Computed values

Compound, System, Method, Remark, Segregation energy relative to a substitutional site in bulk Rh (negative = favorable segregation) [eV]
Ni at the Σ5 (001) twist grain boundary in fcc Rh, "substituting on the most compressed Rh site, one solute atom per 0.72 nm²", r²SCAN, this method missed its lab check, -0.15